According to PBE0, KAc<sub>2</sub>O<sub>2</sub>N (P-3m1) has a V/N of 20 Å^3/atom. At the DFT-r2SCAN level, CdZnGe2N4 (I-4) shows a V/N of 12 Å^3/atom. At the DFT-r2SCAN level, InSi23 (Pm-3n) shows a V/N of 22 Å^3/atom. According to r2SCAN+rVV10, CsSi<sub>3</sub>P<sub>2</sub> (C2/m) has a V/N of 24 Å^3/atom.